{"formula": "Ag₂SbTeSe₂", "sg": "Cmc2₁, No. 36", "xc": "r2SCAN+rVV10", "states at Fermi level with spin-orbit coupling [per eV per atom]": 0.43}
{"formula": "Sr₃Zn₃Ga", "sg": "C2/m, No. 12", "xc": "r2SCAN", "resistivity times mean free path along worst axis [×10⁻¹⁶ Ω m²]": 59.5}
{"formula": "Ba3BiAs", "sg": "P21/c", "xc": "r2SCAN+rVV10", "electron density of states mass [m_e]": 0.26, "effective density of conduction states at 300 K [per cm³]": 3.2e+18, "distance to the next conduction band [eV]": 0.26, "hole mass [m_e]": 1.9, "hole density of states mass [m_e]": 5.2, "effective density of valence states at 300 K [per cm³]": 3e+20}
{"formula": "UPSe", "sg": "P4/nmm", "xc": "r2SCAN", "mean Bader basin volume (U) [Å³]": 19.6, "mean Bader basin volume (P) [Å³]": 19.9, "mean Bader basin volume (Se) [Å³]": 25.9}
{"formula": "TlCu₇S₄", "sg": "P4/n, No. 85", "xc": "r2SCAN", "band centre from the valence band top (filled shells, S 3p) [eV]": -4.48}
{"formula": "VPd2Au", "sg": "Cmcm", "xc": "r2SCAN", "net magnetic moment [μB/atom]": 0.00}
{"formula": "K₅AuBr₄", "sg": "C2/m, No. 12", "xc": "r2SCAN+rVV10 shifted to the HSE06 gap", "refractive index at 589 nm (at 53° from c)": 1.79, "refractive index at 589 nm (at 24° from a)": 1.79, "refractive index at 589 nm (along b)": 1.81}
{"formula": "YRhAg", "sg": "P6₃/mmc, No. 194", "xc": "r2SCAN", "plasma frequency [eV]": 4.63, "rms Fermi velocity [×10⁵ m/s]": 5.69, "resistivity times mean free path [×10⁻¹⁶ Ω m²]": 13.6, "lowest plasma frequency [eV]": 4.09, "highest plasma frequency [eV]": 4.87, "resistivity times mean free path along best axis [×10⁻¹⁶ Ω m²]": 12.4}